DFT results

According to HSE, Si on C's site near the interface of SiO2 on 4H-SiC(11-20) (6.8 Å into the 4H-SiC from interface 1, at a site bonded to 4 Si) (remark: one site in one model; one charge is only metastable; this method missed its lab check) has a thermodynamic charge-state transition energy (+2/+1) measured from the valence band top of 4H-SiC of -0.22 eV, an E<sub>C</sub> − ε(+2/+1) of 4H-SiC of 3.36 eV, an E<sub>t</sub> − E<sub>v</sub> (+2/+1), a-SiO<sub>2</sub> of 2.16 eV and a trap level (+2/+1) below E<sub>C</sub> of a-SiO<sub>2</sub> of 5.31 eV.